According to DFT-HSE06, a substitutional calcium impurity at the hafnium site neighboring a vacancy on the oxygen sublattice in m-hafnium dioxide (charge -1, spin 1/2, on the O site with 3 Hf at a mean 2.08 Å, about C1 symmetry, nucleus: Hf with 7 O at 2.04 to 2.25 Å, 3.38 Å from the atom with the most spin) (remark: hardly checked against measurements for such a metal; the orbital term is left out, and may be large; the isotropic part lacks core polarization) has a principal ¹⁷⁷Hf hyperfine value (smallest in size) of 17.1 MHz, a principal ¹⁷⁷Hf hyperfine value (middle in size) of 17.8 MHz and a principal ¹⁷⁷Hf hyperfine value (largest in size) of 18.9 MHz.